{"compound": "RhPaTe2", "space_group": "P21/m", "method": "r2SCAN+rVV10", "volume per atom [Å³/atom]": 29}
{"compound": "Cs2RbTl3Br6", "space_group": "C2/m", "method": "hybrid DFT (HSE06)", "theoretical band gap [eV]": 4.0}
{"compound": "Rb2LiCuCl4", "space_group": "Fddd", "method": "r2SCAN+rVV10 shifted to the HSE06 gap", "static refractive index n(0)": 1.65, "electronic contribution to the dielectric constant": 2.71, "refractive index at 589 nm": 1.67, "birefringence in the long-wavelength limit": 0.017, "Δn at 589 nm": 0.018, "Abbe value": 46}
{"compound": "C14H10Br2N2", "space_group": "P21/c", "method": "r2SCAN+rVV10", "formation enthalpy [eV atom⁻¹]": 0.1}
{"compound": "Ca2PdZn16", "space_group": "R3m", "method": "DFT (r2SCAN)", "C_abs/V of a small sphere in water (400–700 nm) [μm²/μm³]": 13, "C_abs/V of a small sphere in water (700–1350 nm) [μm²/μm³]": 3.0}
{"compound": "Cs3AcU2Se6", "space_group": "C2/m", "method": "r2SCAN+rVV10", "average Bader charge of Cs [e]": 0.77, "average Bader charge of Ac [e]": 1.98, "average Bader charge of U [e]": 1.85, "average Bader charge of Se [e]": -1.33}
{"compound": "zinc succinate (ZnH4C4O4)", "space_group": "C2", "method": "DFT (r2SCAN)", "principal component of the electric field gradient at the zinc site [×10²¹ V/m²]": 0.93, "quadrupole asymmetry parameter for zinc": 0.62, "magnitude of the Zn quadrupole coupling constant [MHz]": 2.75, "Zn NQR frequency ν_NQR (highest line) [MHz]": 0.775}
{"compound": "V3O2(BO3)", "space_group": "P21212", "method": "r2SCAN+U", "principal component of the electric field gradient at the boron site [×10²¹ V/m²]": 2.72, "quadrupole asymmetry parameter for boron": 0.00, "magnitude of the B quadrupole coupling constant [MHz]": 2.67, "B NQR frequency ν_NQR (highest line) [MHz]": 1.33}
{"compound": "YSc5Al3", "space_group": "P63/mcm", "method": "DFT (r2SCAN)", "mean-field ordering temperature [K]": 131, "Weiss constant θ [K]": 131, "bandwidth of spin-wave excitations [meV]": 127}
{"compound": "CdSn2Cl6", "space_group": "C2/m", "method": "hybrid DFT (HSE06)", "theoretical band gap [eV]": 3.7}
{"compound": "Zn2NiAsO6", "space_group": "C2/c", "method": "r2SCAN+U", "hole effective mass at 6° from [101] [m_0]": 3.5, "hole effective mass at 27° from [10−1] [m_0]": 18, "hole effective mass along [010] [m_0]": 48}
{"compound": "Hf2Ni2InBi", "space_group": "I-42d", "method": "hybrid DFT (HSE06)", "theoretical band gap [eV]": 0.3}